Computed values

According to r²SCAN, VMoRh₆ (space group P4/mmm, tetragonal) has an interband ε2 (0.5 eV) of 37, an interband ε2 (0.75 eV) of 67, an interband ε2 (1 eV) of 97, an interband ε2 (1.25 eV) of 80, an interband ε2 (1.5 eV) of 66 and an interband ε2 (2 eV) of 67.
According to r²SCAN, K₂CeSi₃O₉ (space group P6₃/m, hexagonal) has a volume of 15 Å³/atom.
According to r2SCAN+rVV10 shifted to the HSE06 gap, Rb3NaCu2Cl8 (space group C2/m) has a refractive index at long wavelengths of 1.70, an electronic permittivity of 2.88, a refractive index at 589 nm of 1.84, a birefringence at long wavelengths of 0.081, a birefringence at 589 nm of 0.263 and an onset of direct absorption at 1 per μm of 2.34 eV.
At the r²SCAN level, Li₃TlRh₂O₆ (space group C2/m, monoclinic) shows an electron density of states mass of 1.1 m_e, an effective density of conduction states at 300 K of 2.8e+19 per cm³, a distance to the next conduction band of 0.41 eV, a hole mass of 3.8 m_e, a hole density of states mass of 5.4 m_e and an effective density of valence states at 300 K of 3.1e+20 per cm³.
At the r²SCAN level, stannite CCdTS (space group I4̄2m, tetragonal) shows an electrons per atom (filled shells, Sn 5p) of 2.0, an electrons per atom (filled shells, S 3p) of 4.9 and a band centre from the valence band top (filled shells, S 3p) of -4.00 eV.
According to r2SCAN+rVV10, stannite Ag₂ZnSnTe₄ has a wavelength (dip in reflectance) of 700 nm and a reflectance (dip in reflectance) of 28 %.
At the r²SCAN level, ErHg₃ (space group P6₃/mmc, hexagonal) shows a reflectance (450 nm) of 61 %, a reflectance (550 nm) of 67 %, a reflectance (633 nm) of 74 % and a reflectance (650 nm) of 75 %.
According to r2SCAN+rVV10, Ba₃As₂O (space group Pbam, orthorhombic) has a mean Bader basin volume (Ba) of 27.4 Å³, a mean Bader basin volume (As) of 36.0 Å³ and a mean Bader basin volume (O) of 17.6 Å³.
At the r²SCAN level, Ta₄NbRu₃ (space group P4/mmm, tetragonal) shows a reflectance (450 nm) of 60 %, a reflectance (550 nm) of 62 %, a reflectance (633 nm) of 62 % and a reflectance (650 nm) of 61 %.
According to r2SCAN shifted to the HSE06 gap, PrAlH6 (space group R-3m) has a refractive index at long wavelengths of 2.33, an electronic permittivity of 5.44, a refractive index at 589 nm of 2.46, a birefringence at long wavelengths of 0.032, a birefringence at 589 nm of 0.029 and a Abbe number of 14.
According to r²SCAN, beta-gallium oxyhydroxide has a gap slope with pressure of 67.6 meV/GPa, a computed gap slope with log volume of -10.1 eV, a computed least direct gap slope with log volume of -9.16 eV and a hydrostatic bulk modulus of 150 GPa.
At the r²SCAN level, Na₃CePu₂S₆ (space group C2/m, monoclinic) shows a distance to the next valence band of its spin of 0.49 eV and a distance to the valence top of the other spin of 2.19 eV.